## In2AlN2Sb (P3m1)
PBEsol results
wavenumber of the lowest-lying optical phonon at the Brillouin zone centre (negative if imaginary): 12.81 cm⁻¹